DFT results

Crystal; Space group; Case; Functional; Remark; Result
monoclinic HfO2; P21/c; interstitial Mo, net spin 1 μB at charge +3 and 2 μB at charge +2, in a metastable form at charge +3; HSE06; "the host also self-traps holes; such values missed their lab check"; emission width at 0 K (hole capture at charge +2) 0.52 eV
BHF(ads) → BF(ads) + H(ads) on the Ir(111) surface; -; -; RPBE//rev-vdW-DF2; not checked against measurements; reaction energy (each species adsorbed separately) -1.35 eV
chlorine substituted for silicon at the (111) twin boundary in MnP-structured NiSi; -; one solute atom per 1.14 nm²; r2SCAN; "not checked against measurements; the cut leaves faces that lie above the crystal's plain ones"; "Rice-Wang change in the work of separation per solute atom (negative if embrittling) (solute at its most stable site on either fracture surface) -3.58 eV; change in the work of separation per area (solute at its most stable site on either fracture surface) -0.50 J/m²; free-surface segregation energy from a substitutional site in bulk NiSi (negative if bound) (solute at its most stable site on either fracture surface) -4.25 eV"
bare a-InGaZnO4; -; "C atom (in C6H18N3Si; bonded to 3 H and N; C-N 1.45 Å; one of 5 alike) of reacted SiH(NMe2)3 (split into C6H18N3Si (on O and Zn) and H (on Ga)), coverage 0.86 per nm²"; PBEsol ΔSCF on r²SCAN+rVV10 geometries; "not checked against measurements; one small patch, and a learned potential made the glass; other products may be lower"; core-level C 1s binding-energy shift (relative to C bonded to 3 H and N in gaseous SiH(NMe2)3) 0.54 eV
amorphous oxide of In and Zn in the atomic ratio 5:1; -; "In atom (bonded to 6 O; 2.65 Å from the defect) at interstitial H (charge +1; as a hydroxyl; nearest metals In at 2.6 Å, In at 2.7 Å, In at 2.7 Å, In at 2.8 Å and In at 3.0 Å)"; HSE06 on r²SCAN geometries; "such values missed their lab check, which had only other elements; a learned potential made the glass"; quadrupole coupling C_Q of ¹¹⁵In -92 MHz
the aqueous equilibrium [CoF2(H2O)4]⁺ ⇌ [CoF2(OH)(H2O)3] + H⁺; -; -; r²SCAN-D4/SMD//B3LYP-D4 with 12 explicit outer waters; "the same calculation in ωB97M-V/SMD missed its lab check; the method's mean absolute error on like measurements is 2.6 log units"; pKa at 25 °C 1.4
the reaction Ru(EtCp)* → Ru(cyclo[C(CHCH3)CHCHCHCH])* + H* on Ru(10-11); -; -; r²SCAN+rVV10//rev-vdW-DF2; this method puts whole depositions too far uphill; reaction energy (each species adsorbed separately) -0.59 eV
amorphous Ga2O3; -; "Ga atom (neighbours O at 1.85, 1.85, 1.88 and 1.89 Å; nearest metal Ga at 2.97 Å; 5.01 Å from the defect) at an O vacancy holding one H (charge 0; as H on metal; the missing O was bonded to 3 Ga; nearest metals Ga at 1.7 Å, Ga at 1.9 Å, Ga at 2.5 Å, Ga at 3.3 Å and Ga at 3.3 Å)"; HSE06 on r²SCAN geometries; "a learned potential made the glass; this form is never the stable one in HSE06"; "net s spin on the atom (in its PAW sphere) 0.005 electrons; net p spin on the atom (in its PAW sphere) 0.005 electrons; net d spin on the atom (in its PAW sphere) 0.002 electrons"
ring-C6 adsorbed on Si-terminated tetragonal MoSi2(112); -; ring-C6: a ring of bare carbon atoms; rev-vdW-DF2; a pose that displaces a surface atom is lower; "shortest bond from adsorbate C to surface Si 1.83 Å; shortest bond from adsorbate C to surface Mo 2.32 Å; longest C-C bond length within the adsorbate 1.42 Å"
non-crystalline SiO2 with 4.1 surface OH groups per square nanometer; -; "reaction O-[C5H13O2Si]* + Ru(EtCp)(dmpd) → O-Ru(EtCp)* + [C5H13O2Si]dmpd (Ru(EtCp)(dmpd) = (2,4-dimethylpentadienyl)(ethylcyclopentadienyl)ruthenium) at a full inhibitor layer of trimethoxy(propyl)silane (bound by Si(nPr)(OMe)3 + H* → SiC5H13O2* + CH4O; 2.8 per nm²), less one molecule per cell,, 1.45 nm² cell, gas at 10 Pa"; transition-state theory on HSE06-D3(BJ)//r²SCAN+rVV10; "not checked against measurements; a higher saddle may lie on the way; from a constrained structure, not a true saddle; one patch of a glass that a learned potential made; the slab has a lower form; with estimated vibrations"; log10 of the rate constant of the reaction from the adsorbed state in s⁻¹ (250 °C) -16.8
gaseous IrCl(NH2)⁺; -; triplet, cation of: amidochloroiridium; B2GP-PLYP-D3(BJ)//ωB97X-D3(BJ); -; electronic energy of the quintet relative to the triplet 0.62 eV
gas-phase ion-pair formation e⁻ + MoCpF2 → MoCpF⁺ + F⁻ + e⁻; -; -; ωB97M-V//ωB97X-D3(BJ); "not checked against measurements; a ground state's spin is unsure"; thermochemical threshold energy at 0 K 8.17 eV
the aqueous reaction CH3C(O)OOH + SiH2(OH)(PH2) → CH3COOH + SiH2(OH)(OPH2); -; undissociated molecules at 1 mol/L in pure water, no explicit solvent; PBE0-D3(BJ)/SMD//B3LYP-D4; checked against only a few measurements; Gibbs energy of reaction at 25 °C -377.8 kJ/mol
an interstitial N2 molecule in amorphous In-Ga-Zn oxide (In:Ga:Zn = 3:1:1); -; at a site beside a void where it rests at charge 0 as an N2 molecule, with N bonded to no metal, and N bonded to In at 2.59 Å, Fermi level at the conduction band minimum, against N2 gas; HSE06; "a learned potential made the glass; not checked against measurements; without dispersion; one site in one model"; formation energy (charge 0) 1.71 eV
β-Si3N4; P63/m; Ga on Si's site, charge -1; r²SCAN + T-matrix; "not checked against measurements; the defect's scattering is probably a little low; a weak resonance can come from the cell's size; this method makes the pure crystal's conductivity far too high"; resonant phonon-scattering frequency 5.1 THz
chlorine-terminated Si(001)-2×1 surface, in-plane strain +1.5% (positive = tensile); -; reaction SiCl2(g) + Cl* → SiCl3* (insertion in a surface bond) at a surface Si atom, 2.44 nm² cell; transition-state theory on HSE06-D3(BJ)//r²SCAN+rVV10; not checked against measurements; "log10 of the rate constant of crossing the barrier in s⁻¹ (from the adsorbed state, 800 °C) 10.1; log10 of the rate constant of crossing the barrier in s⁻¹ (from the adsorbed state, 1000 °C) 10.4"